Relaxed structures from a DFT study of Ta(NMe2)5 adsorbed on bare TiN(111), ending in Ti

They can include metastable forms and reference structures, such as a clean host or a free molecule. Learned potentials proposed many of the starting structures, and made any amorphous part.

A slab (C10H30N62O19TaTi76, net moment 14.1 μB), relaxed in r2SCAN+rVV10 with the first 76 atoms held:
198
Lattice="13.0203 0 0 -6.5102 11.2759 0 0 0 32" pbc="T T F"
O 1.713 0.198 5
O 6.853 0.791 5
O 11.992 1.385 5
O 4.112 1.978 5
O 9.251 2.572 5
O 1.371 3.165 5
O 6.51 3.759 5
O -1.371 4.352 5
O 3.769 4.946 5
O 8.909 5.539 5
O 1.028 6.133 5
O 6.168 6.726 5
O -1.713 7.319 5
O 3.426 7.913 5
O -4.454 8.506 5
O 0.685 9.1 5
O 5.825 9.693 5
O -2.056 10.287 5
O 3.084 10.88 5
Ti 3.426 0.396 5.95
Ti 8.566 0.989 5.95
Ti 0.685 1.583 5.95
Ti 5.825 2.176 5.95
Ti 10.964 2.769 5.95
Ti 3.084 3.363 5.95
Ti 8.223 3.957 5.95
Ti 0.343 4.55 5.95
Ti 5.482 5.143 5.95
Ti -2.398 5.737 5.95
Ti 2.741 6.33 5.95
Ti 7.881 6.924 5.95
Ti 0 7.517 5.95
Ti 5.14 8.111 5.95
Ti -2.741 8.704 5.95
Ti 2.398 9.298 5.95
Ti -5.482 9.891 5.95
Ti -0.343 10.485 5.95
Ti 4.797 11.078 5.95
N 0 0 7.17
N 5.14 0.594 7.17
N 10.279 1.187 7.17
N 2.398 1.78 7.17
N 7.538 2.374 7.17
N -0.343 2.967 7.17
N 4.797 3.561 7.17
N 9.937 4.154 7.17
N 2.056 4.748 7.17
N 7.195 5.341 7.17
N -0.685 5.935 7.17
N 4.454 6.528 7.17
N -3.426 7.122 7.17
N 1.713 7.715 7.17
N 6.853 8.309 7.17
N -1.028 8.902 7.17
N 4.112 9.495 7.17
N -3.769 10.089 7.17
N 1.371 10.682 7.17
Ti 1.713 0.198 8.389
Ti 6.853 0.791 8.389
Ti 11.992 1.385 8.389
Ti 4.112 1.978 8.389
Ti 9.251 2.572 8.389
Ti 1.371 3.165 8.389
Ti 6.51 3.759 8.389
Ti -1.371 4.352 8.389
Ti 3.769 4.946 8.389
Ti 8.909 5.539 8.389
Ti 1.028 6.133 8.389
Ti 6.168 6.726 8.389
Ti -1.713 7.319 8.389
Ti 3.426 7.913 8.389
Ti -4.454 8.506 8.389
Ti 0.685 9.1 8.389
Ti 5.825 9.693 8.389
Ti -2.056 10.287 8.389
Ti 3.084 10.88 8.389
N 3.427 0.398 9.625
N 8.568 0.992 9.627
N 0.685 1.585 9.627
N 5.825 2.18 9.628
N 10.963 2.771 9.63
N 3.084 3.366 9.63
N 8.225 3.958 9.629
N 0.344 4.551 9.629
N 5.482 5.144 9.63
N -2.398 5.736 9.629
N 2.742 6.33 9.63
N 7.881 6.923 9.628
N 0 7.516 9.626
N 5.137 8.107 9.628
N -2.742 8.703 9.625
N 2.398 9.297 9.626
N -5.484 9.891 9.624
N -0.343 10.487 9.625
N 4.795 11.079 9.626
Ti -0.001 0 10.858
Ti 5.139 0.598 10.862
Ti 10.281 1.193 10.871
Ti 2.401 1.787 10.866
Ti 7.537 2.378 10.865
Ti -0.348 2.968 10.866
Ti 4.794 3.561 10.873
Ti 9.939 4.156 10.878
Ti 2.058 4.751 10.877
Ti 7.193 5.343 10.866
Ti -0.69 5.938 10.863
Ti 4.449 6.529 10.875
Ti -3.425 7.12 10.868
Ti 1.716 7.713 10.868
Ti 6.851 8.308 10.863
Ti -1.028 8.906 10.858
Ti 4.111 9.497 10.862
Ti -3.772 10.092 10.858
Ti 1.371 10.685 10.862
N 1.713 0.197 12.072
N 6.852 0.793 12.079
N 11.988 1.385 12.081
N 4.109 1.981 12.089
N 9.255 2.573 12.092
N 1.373 3.165 12.082
N 6.51 3.761 12.081
N -1.375 4.353 12.09
N 3.764 4.947 12.099
N 8.911 5.54 12.089
N 1.028 6.135 12.085
N 6.165 6.726 12.082
N -1.718 7.321 12.081
N 3.423 7.911 12.087
N -4.456 8.506 12.078
N 0.687 9.104 12.074
N 5.825 9.692 12.076
N -2.055 10.29 12.07
N 3.083 10.882 12.077
Ti 3.429 0.383 13.195
Ti 8.563 0.987 13.205
Ti 0.685 1.571 13.185
Ti 5.832 2.175 13.207
Ti 10.972 2.767 13.249
Ti 3.083 3.362 13.242
Ti 8.22 3.956 13.208
Ti 0.343 4.55 13.188
Ti 5.49 5.143 13.207
Ti -2.398 5.742 13.235
Ti 7.878 6.923 13.207
Ti -0.005 7.53 13.188
Ti 5.141 8.116 13.204
Ti -2.743 8.72 13.196
Ti 2.403 9.305 13.2
Ti -5.479 9.891 13.202
Ti -0.342 10.483 13.203
Ti 4.798 11.066 13.199
Ti 2.736 6.335 13.254
H 11.507 2.039 15.307
H 2.232 7.132 15.266
H 1.909 2.518 15.612
H 3.456 3.439 15.583
H -2.664 5.725 15.649
H -1.122 6.642 15.666
H 2.879 5.552 15.887
H 10.892 3.611 15.96
H 0.308 0.956 16.217
C 11.34 2.658 16.239
C 2.728 2.881 16.239
C 2.442 6.504 16.188
C -1.935 6.28 16.301
H 0.471 8.216 16.272
H 3.3 2.01 16.594
H -2.501 7.149 16.668
H 3.198 7.091 16.728
H 10.608 2.07 16.809
N -0.432 2.815 16.942
N 1.225 6.341 16.94
C 0.124 1.488 17.168
C 0.682 7.667 17.207
N 2.244 3.708 17.303
N -1.436 5.449 17.357
Ta 0.404 4.575 17.582
H 4.133 4.641 17.575
H 12.432 0.87 17.732
H 1.061 1.536 17.717
H 9.692 4.534 17.667
H -0.239 7.612 17.783
H 1.414 8.271 17.761
C 3.36 4.112 18.15
C -2.537 5.052 18.227
H 3.839 3.232 18.6
H -2.997 5.935 18.69
H 3.022 4.772 18.95
H -2.188 4.385 19.016
N 0.425 4.562 19.548
H 0.614 2.476 19.706
H 0.238 6.645 19.741
C 0.543 3.357 20.343
C 0.322 5.755 20.363
H -0.328 3.234 21.001
H 1.439 3.393 20.977
H -0.561 5.709 21.015
H 1.206 5.869 21.005

A slab (C10H30N62O19TaTi76, net moment 9.7 μB), relaxed in r2SCAN+rVV10 with the first 76 atoms held:
198
Lattice="13.0203 0 0 -6.5102 11.2759 0 0 0 32" pbc="T T F"
O 1.713 0.198 5
O 6.853 0.791 5
O 11.992 1.385 5
O 4.112 1.978 5
O 9.251 2.572 5
O 1.371 3.165 5
O 6.51 3.759 5
O -1.371 4.352 5
O 3.769 4.946 5
O 8.909 5.539 5
O 1.028 6.133 5
O 6.168 6.726 5
O -1.713 7.319 5
O 3.426 7.913 5
O -4.454 8.506 5
O 0.685 9.1 5
O 5.825 9.693 5
O -2.056 10.287 5
O 3.084 10.88 5
Ti 3.426 0.396 5.95
Ti 8.566 0.989 5.95
Ti 0.685 1.583 5.95
Ti 5.825 2.176 5.95
Ti 10.964 2.769 5.95
Ti 3.084 3.363 5.95
Ti 8.223 3.957 5.95
Ti 0.343 4.55 5.95
Ti 5.482 5.143 5.95
Ti -2.398 5.737 5.95
Ti 2.741 6.33 5.95
Ti 7.881 6.924 5.95
Ti 0 7.517 5.95
Ti 5.14 8.111 5.95
Ti -2.741 8.704 5.95
Ti 2.398 9.298 5.95
Ti -5.482 9.891 5.95
Ti -0.343 10.485 5.95
Ti 4.797 11.078 5.95
N 0 0 7.17
N 5.14 0.594 7.17
N 10.279 1.187 7.17
N 2.398 1.78 7.17
N 7.538 2.374 7.17
N -0.343 2.967 7.17
N 4.797 3.561 7.17
N 9.937 4.154 7.17
N 2.056 4.748 7.17
N 7.195 5.341 7.17
N -0.685 5.935 7.17
N 4.454 6.528 7.17
N -3.426 7.122 7.17
N 1.713 7.715 7.17
N 6.853 8.309 7.17
N -1.028 8.902 7.17
N 4.112 9.495 7.17
N -3.769 10.089 7.17
N 1.371 10.682 7.17
Ti 1.713 0.198 8.389
Ti 6.853 0.791 8.389
Ti 11.992 1.385 8.389
Ti 4.112 1.978 8.389
Ti 9.251 2.572 8.389
Ti 1.371 3.165 8.389
Ti 6.51 3.759 8.389
Ti -1.371 4.352 8.389
Ti 3.769 4.946 8.389
Ti 8.909 5.539 8.389
Ti 1.028 6.133 8.389
Ti 6.168 6.726 8.389
Ti -1.713 7.319 8.389
Ti 3.426 7.913 8.389
Ti -4.454 8.506 8.389
Ti 0.685 9.1 8.389
Ti 5.825 9.693 8.389
Ti -2.056 10.287 8.389
Ti 3.084 10.88 8.389
N 3.426 0.397 9.625
N 8.568 0.99 9.628
N 0.685 1.583 9.628
N 5.824 2.179 9.627
N 10.963 2.769 9.628
N 3.083 3.366 9.627
N 8.225 3.955 9.624
N 0.339 4.55 9.626
N 5.482 5.144 9.628
N -2.401 5.739 9.627
N 2.739 6.332 9.627
N 7.88 6.925 9.626
N -0.001 7.519 9.628
N 5.139 8.111 9.628
N -2.742 8.706 9.627
N 2.402 9.297 9.628
N -5.484 9.895 9.628
N -0.342 10.486 9.627
N 4.797 11.075 9.629
Ti -0.003 0.004 10.872
Ti 5.139 0.599 10.866
Ti 10.28 1.185 10.871
Ti 2.397 1.784 10.869
Ti 7.539 2.381 10.859
Ti -0.348 2.967 10.868
Ti 4.794 3.567 10.868
Ti 9.931 4.152 10.861
Ti 2.051 4.75 10.862
Ti 7.203 5.334 10.852
Ti -0.69 5.937 10.868
Ti 4.444 6.526 10.866
Ti -3.426 7.126 10.869
Ti 1.712 7.72 10.868
Ti 6.852 8.32 10.869
Ti -1.033 8.903 10.867
Ti 4.113 9.494 10.876
Ti -3.769 10.099 10.863
Ti 1.375 10.686 10.865
N 1.713 0.199 12.091
N 6.852 0.792 12.08
N 11.995 1.378 12.083
N 4.104 1.982 12.076
N 9.253 2.568 12.084
N 1.372 3.168 12.086
N 6.501 3.76 12.078
N -1.373 4.354 12.084
N 3.76 4.947 12.082
N 8.913 5.541 12.075
N 1.029 6.133 12.08
N 6.16 6.733 12.052
N -1.713 7.329 12.079
N 3.431 7.915 12.094
N -4.455 8.516 12.075
N 0.682 9.099 12.083
N 5.82 9.691 12.094
N -2.059 10.284 12.086
N 3.089 10.875 12.083
Ti 3.441 0.405 13.206
Ti 8.553 0.996 13.202
Ti 0.681 1.588 13.21
Ti 5.842 2.174 13.192
Ti 10.961 2.78 13.2
Ti 3.101 3.372 13.2
Ti 8.217 3.949 13.227
Ti 0.35 4.551 13.21
Ti 5.544 5.172 13.206
Ti -2.404 5.724 13.202
Ti 2.745 6.325 13.2
Ti 7.852 6.894 13.201
Ti -0.004 7.509 13.204
Ti -2.755 8.691 13.194
Ti 2.393 9.302 13.204
Ti -5.479 9.881 13.212
Ti -0.345 10.482 13.211
Ti 4.791 11.087 13.204
Ti 5.145 8.113 13.272
H 7.533 2.378 14.2
H 9.932 4.152 14.178
C 6.997 5.834 14.812
H 8.071 6.287 14.935
H 4.877 8.931 15.37
H 4.914 7.115 15.486
H -2.23 5.789 15.888
H 5.723 3.755 16.038
H 4.575 5.096 15.967
H -5.367 9.718 16.026
N 6.629 5.647 16.112
C 4.822 8.04 16.068
H -3.608 9.918 16.145
H 9.192 3.994 16.392
C 5.524 4.766 16.424
H 3.792 8.079 16.453
H -2.485 7.392 16.596
C -4.535 9.811 16.732
C -2.515 6.326 16.814
N 5.811 8.135 17.098
H 5.588 10.243 17.225
N 9.199 5.923 17.278
H -4.669 10.743 17.3
C 9.13 4.472 17.38
H 5.381 4.713 17.505
H -1.731 6.083 17.547
Ta 7.472 6.974 17.495
N -4.485 8.661 17.604
H 8.197 4.151 17.848
C 5.565 9.35 17.867
H 9.965 4.088 17.981
H -2.488 9.04 18.202
H 4.571 9.315 18.334
C -3.477 8.836 18.636
H 6.311 9.471 18.653
H 5.001 6.875 19.2
N 7.04 6.36 19.319
H -3.391 7.942 19.255
H -3.733 9.684 19.285
H 8.969 5.701 19.832
C 5.718 6.487 19.921
H 5.365 5.51 20.275
C 7.989 5.83 20.286
H 7.648 4.859 20.666
H 5.745 7.161 20.788
H 8.085 6.505 21.147

A slab (C10H30N62O19TaTi76, net moment 10.2 μB), relaxed in rev-vdW-DF2 with the first 76 atoms held:
198
Lattice="13.0385 0 0 -6.5193 11.2917 0 0 0 32.0448" pbc="T T F"
O 1.715 0.198 5.007
O 6.863 0.792 5.007
O 12.009 1.387 5.007
O 4.118 1.981 5.007
O 9.264 2.576 5.007
O 1.373 3.169 5.007
O 6.519 3.764 5.007
O -1.373 4.358 5.007
O 3.774 4.953 5.007
O 8.921 5.547 5.007
O 1.029 6.142 5.007
O 6.177 6.735 5.007
O -1.715 7.329 5.007
O 3.431 7.924 5.007
O -4.46 8.518 5.007
O 0.686 9.113 5.007
O 5.833 9.707 5.007
O -2.059 10.301 5.007
O 3.088 10.895 5.007
Ti 3.431 0.397 5.958
Ti 8.578 0.99 5.958
Ti 0.686 1.585 5.958
Ti 5.833 2.179 5.958
Ti 10.979 2.773 5.958
Ti 3.088 3.368 5.958
Ti 8.234 3.962 5.958
Ti 0.344 4.556 5.958
Ti 5.49 5.15 5.958
Ti -2.401 5.745 5.958
Ti 2.745 6.339 5.958
Ti 7.892 6.934 5.958
Ti 0 7.527 5.958
Ti 5.147 8.122 5.958
Ti -2.745 8.716 5.958
Ti 2.401 9.311 5.958
Ti -5.49 9.905 5.958
Ti -0.344 10.5 5.958
Ti 4.804 11.094 5.958
N 0 0 7.18
N 5.147 0.595 7.18
N 10.293 1.189 7.18
N 2.401 1.782 7.18
N 7.549 2.377 7.18
N -0.344 2.971 7.18
N 4.804 3.566 7.18
N 9.951 4.16 7.18
N 2.059 4.755 7.18
N 7.205 5.348 7.18
N -0.686 5.943 7.18
N 4.46 6.537 7.18
N -3.431 7.132 7.18
N 1.715 7.726 7.18
N 6.863 8.321 7.18
N -1.029 8.915 7.18
N 4.118 9.508 7.18
N -3.774 10.103 7.18
N 1.373 10.697 7.18
Ti 1.715 0.198 8.401
Ti 6.863 0.792 8.401
Ti 12.009 1.387 8.401
Ti 4.118 1.981 8.401
Ti 9.264 2.576 8.401
Ti 1.373 3.169 8.401
Ti 6.519 3.764 8.401
Ti -1.373 4.358 8.401
Ti 3.774 4.953 8.401
Ti 8.921 5.547 8.401
Ti 1.029 6.142 8.401
Ti 6.177 6.735 8.401
Ti -1.715 7.329 8.401
Ti 3.431 7.924 8.401
Ti -4.46 8.518 8.401
Ti 0.686 9.113 8.401
Ti 5.833 9.707 8.401
Ti -2.059 10.301 8.401
Ti 3.088 10.895 8.401
N 3.43 0.4 9.638
N 8.579 0.992 9.638
N 0.688 1.587 9.638
N 5.832 2.183 9.639
N 10.981 2.774 9.639
N 3.087 3.371 9.642
N 8.235 3.963 9.639
N 0.348 4.557 9.639
N 5.487 5.152 9.641
N -2.401 5.745 9.637
N 2.744 6.338 9.642
N 7.892 6.933 9.637
N 0.001 7.528 9.637
N 5.144 8.119 9.638
N -2.745 8.717 9.636
N 2.401 9.31 9.638
N -5.491 9.906 9.636
N -0.344 10.502 9.637
N 4.802 11.094 9.637
Ti -0.001 0 10.873
Ti 5.146 0.598 10.876
Ti 10.294 1.191 10.882
Ti 2.404 1.791 10.885
Ti 7.548 2.381 10.877
Ti -0.346 2.974 10.876
Ti 4.8 3.565 10.886
Ti 9.953 4.16 10.882
Ti 2.064 4.755 10.899
Ti 7.204 5.35 10.875
Ti -0.688 5.944 10.871
Ti 4.452 6.541 10.888
Ti -3.431 7.133 10.875
Ti 1.72 7.726 10.881
Ti 6.863 8.32 10.873
Ti -1.03 8.917 10.873
Ti 4.114 9.508 10.875
Ti -3.775 10.106 10.872
Ti 1.371 10.701 10.877
N 1.716 0.199 12.099
N 6.863 0.794 12.106
N 12.007 1.388 12.106
N 4.113 1.987 12.12
N 9.267 2.576 12.114
N 1.374 3.171 12.115
N 6.518 3.765 12.106
N -1.374 4.358 12.109
N 3.77 4.954 12.126
N 8.92 5.547 12.105
N 1.031 6.145 12.111
N 6.177 6.736 12.102
N -1.718 7.332 12.099
N 3.429 7.923 12.125
N -4.462 8.519 12.103
N 0.685 9.113 12.103
N 5.834 9.709 12.1
N -2.059 10.302 12.101
N 3.087 10.897 12.106
Ti 3.435 0.384 13.204
Ti 8.578 0.99 13.217
Ti 0.681 1.573 13.2
Ti 5.839 2.173 13.207
Ti 10.985 2.774 13.233
Ti 8.234 3.962 13.214
Ti 0.337 4.565 13.201
Ti 5.499 5.157 13.204
Ti -2.404 5.751 13.211
Ti 7.896 6.934 13.214
Ti -0.014 7.53 13.196
Ti 5.166 8.129 13.201
Ti -2.748 8.72 13.209
Ti 2.401 9.323 13.207
Ti -5.486 9.906 13.211
Ti -0.343 10.498 13.213
Ti 4.806 11.088 13.21
Ti 3.085 3.369 13.269
Ti 2.736 6.347 13.267
H 2.362 7.459 15.043
H 3.879 3.627 15.285
H 2.229 2.81 15.434
H -1.327 2.578 15.544
H 3.152 5.86 15.559
C 2.786 6.838 15.934
C 3.127 3.133 16.002
H 0.615 1.361 16.129
H -0.744 7.08 16.056
H 3.663 2.223 16.34
H -2.313 6.295 16.338
H 3.655 7.431 16.28
H -1.788 4.093 16.394
C -1.332 3.11 16.54
H 0.996 8.642 16.513
C -1.443 6.771 16.845
N 1.765 6.696 16.928
C 0.56 1.846 17.134
N 0.021 3.197 17.053
N 2.788 4.02 17.073
H 4.713 4.945 17.063
H 11.061 2.49 17.194
H -1.835 7.68 17.346
C 1.364 8.031 17.366
H 1.563 1.829 17.575
Ta 0.994 4.912 17.637
H -0.107 1.204 17.742
C 4.016 4.43 17.756
N -0.808 5.867 17.782
H 2.23 8.57 17.795
H 0.569 7.979 18.119
H 4.556 3.548 18.155
H -2.663 5.009 18.387
H 3.796 5.113 18.588
C -1.764 5.489 18.821
H -2.11 6.384 19.373
H -1.314 4.786 19.535
H 1.618 2.703 19.591
N 1.324 4.794 19.587
H 1.083 6.862 19.941
C 1.607 3.552 20.285
C 1.324 5.939 20.482
H 2.592 3.596 20.789
H 2.314 6.068 20.961
H 0.844 3.352 21.062
H 0.578 5.809 21.29

A slab (C10H30N62O19TaTi76, net moment 10.6 μB), relaxed in vdW-DF2 with the first 76 atoms held:
198
Lattice="13.3432 0 0 -6.6716 11.5556 0 0 0 32.7936" pbc="T T F"
O 1.756 0.203 5.124
O 7.023 0.811 5.124
O 12.289 1.419 5.124
O 4.214 2.027 5.124
O 9.48 2.636 5.124
O 1.405 3.243 5.124
O 6.671 3.852 5.124
O -1.405 4.46 5.124
O 3.862 5.069 5.124
O 9.13 5.676 5.124
O 1.054 6.285 5.124
O 6.321 6.893 5.124
O -1.756 7.5 5.124
O 3.511 8.109 5.124
O -4.564 8.717 5.124
O 0.702 9.326 5.124
O 5.97 9.933 5.124
O -2.107 10.542 5.124
O 3.16 11.15 5.124
Ti 3.511 0.406 6.098
Ti 8.778 1.014 6.098
Ti 0.702 1.622 6.098
Ti 5.97 2.23 6.098
Ti 11.236 2.838 6.098
Ti 3.16 3.446 6.098
Ti 8.427 4.055 6.098
Ti 0.351 4.663 6.098
Ti 5.618 5.271 6.098
Ti -2.457 5.879 6.098
Ti 2.809 6.487 6.098
Ti 8.076 7.096 6.098
Ti 0 7.703 6.098
Ti 5.267 8.312 6.098
Ti -2.809 8.92 6.098
Ti 2.458 9.529 6.098
Ti -5.618 10.136 6.098
Ti -0.352 10.745 6.098
Ti 4.916 11.353 6.098
N 0 0 7.348
N 5.268 0.609 7.348
N 10.534 1.216 7.348
N 2.458 1.824 7.348
N 7.725 2.433 7.348
N -0.352 3.041 7.348
N 4.916 3.649 7.348
N 10.183 4.257 7.348
N 2.107 4.866 7.348
N 7.373 5.473 7.348
N -0.702 6.082 7.348
N 4.564 6.69 7.348
N -3.511 7.299 7.348
N 1.756 7.906 7.348
N 7.023 8.515 7.348
N -1.054 9.123 7.348
N 4.214 9.73 7.348
N -3.862 10.339 7.348
N 1.405 10.947 7.348
Ti 1.756 0.203 8.597
Ti 7.023 0.811 8.597
Ti 12.289 1.419 8.597
Ti 4.214 2.027 8.597
Ti 9.48 2.636 8.597
Ti 1.405 3.243 8.597
Ti 6.671 3.852 8.597
Ti -1.405 4.46 8.597
Ti 3.862 5.069 8.597
Ti 9.13 5.676 8.597
Ti 1.054 6.285 8.597
Ti 6.321 6.893 8.597
Ti -1.756 7.5 8.597
Ti 3.511 8.109 8.597
Ti -4.564 8.717 8.597
Ti 0.702 9.326 8.597
Ti 5.97 9.933 8.597
Ti -2.107 10.542 8.597
Ti 3.16 11.15 8.597
N 3.512 0.406 9.86
N 8.779 1.014 9.861
N 0.702 1.622 9.86
N 5.97 2.232 9.861
N 11.236 2.839 9.861
N 3.16 3.448 9.861
N 8.427 4.055 9.861
N 0.352 4.664 9.86
N 5.617 5.273 9.862
N -2.457 5.88 9.86
N 2.809 6.489 9.863
N 8.076 7.096 9.861
N 0.002 7.705 9.861
N 5.266 8.312 9.862
N -2.809 8.921 9.86
N 2.458 9.528 9.862
N -5.619 10.137 9.861
N -0.351 10.746 9.861
N 4.915 11.353 9.861
Ti 0 0 11.13
Ti 5.267 0.61 11.13
Ti 10.534 1.218 11.134
Ti 2.458 1.826 11.128
Ti 7.725 2.435 11.13
Ti -0.352 3.042 11.128
Ti 4.916 3.65 11.129
Ti 10.184 4.257 11.133
Ti 2.11 4.87 11.135
Ti 7.373 5.476 11.128
Ti -0.704 6.084 11.126
Ti 4.561 6.691 11.138
Ti -3.512 7.301 11.129
Ti 1.758 7.906 11.138
Ti 7.022 8.516 11.13
Ti -1.053 9.124 11.129
Ti 4.213 9.733 11.13
Ti -3.863 10.341 11.129
Ti 1.405 10.949 11.13
N 1.755 0.203 12.389
N 7.023 0.812 12.392
N 12.289 1.421 12.391
N 4.214 2.027 12.389
N 9.482 2.637 12.394
N 1.405 3.245 12.386
N 6.672 3.852 12.389
N -1.406 4.46 12.389
N 3.86 5.071 12.399
N 9.129 5.677 12.389
N 1.056 6.286 12.394
N 6.32 6.894 12.39
N -1.756 7.503 12.387
N 3.51 8.108 12.4
N -4.566 8.719 12.391
N 0.702 9.326 12.39
N 5.969 9.935 12.39
N -2.107 10.543 12.39
N 3.16 11.151 12.392
Ti 3.513 0.403 13.522
Ti 8.778 1.014 13.525
Ti 0.703 1.622 13.518
Ti 5.969 2.23 13.525
Ti 11.24 2.838 13.537
Ti 3.163 3.439 13.521
Ti 8.428 4.055 13.523
Ti 0.348 4.662 13.511
Ti 5.625 5.267 13.519
Ti -2.458 5.883 13.52
Ti 8.077 7.094 13.524
Ti -0.005 7.704 13.52
Ti 5.272 8.316 13.521
Ti -2.81 8.921 13.523
Ti 2.457 9.534 13.524
Ti -5.616 10.138 13.525
Ti -0.35 10.743 13.524
Ti 4.918 11.352 13.525
Ti 2.806 6.489 13.563
H 2.697 6.728 15.924
H -1.628 3.04 16.442
H 3.117 5.177 16.702
H 3.232 2.842 16.787
H -0.264 7.419 16.81
H 1.504 2.488 16.925
C 2.987 6.237 16.896
H -1.851 4.705 16.999
H -1.998 7.108 16.963
H 3.96 6.681 17.155
C -1.738 3.679 17.339
H 1.73 8.534 17.322
C 2.422 2.603 17.498
C -1.089 7.381 17.522
H -0.411 1.435 17.816
H 10.674 3.364 17.836
H 2.683 1.631 17.947
N 1.977 6.485 17.913
H -1.254 8.396 17.919
N -0.579 3.533 18.23
C 1.947 7.931 18.218
N 2.28 3.65 18.517
H 4.371 4.119 18.508
N -0.812 6.416 18.593
H 2.926 8.257 18.597
C -0.494 2.124 18.671
Ta 0.74 5.036 18.803
H -2.888 5.989 18.907
H 1.193 8.158 18.968
H 11.939 1.849 19.222
C 3.573 3.835 19.21
H 0.365 1.965 19.32
C -1.999 6.31 19.47
H 3.885 2.9 19.696
H -2.233 7.287 19.919
H 3.5 4.612 19.971
H -1.829 5.594 20.273
N 0.885 5.127 20.817
H 0.605 7.226 20.956
H 1.198 3.05 21.114
C 0.798 6.372 21.603
C 1.083 3.961 21.698
H 1.734 6.554 22.149
H 1.983 4.088 22.316
H -0.014 6.31 22.341
H 0.227 3.834 22.375
